We ran r2SCAN+rVV10 on RuO4 adsorbed on hydroxylated wz-ZnO(0001) slab with a bridging OH surface density of 5.6 nm⁻² (1.08 nm² cell) (remark: includes a rearrangement of the surface; the polar slab has an unscreened field) and found that its shortest O–Zn distance between the molecule and the surface (O in the molecule, Zn in the surface) is 2.06 Å, its shortest Ru–O distance between the molecule and the surface (Ru in the molecule, O in the surface) is 2.14 Å, its shortest O–H distance between the molecule and the surface (O in the molecule, H in the surface) is 2.05 Å, its maximum fractional increase in the molecule's Ru-O bond length upon adsorption is 4 % and its net charge of the adsorbed molecule by Bader charge analysis is -0.36 e.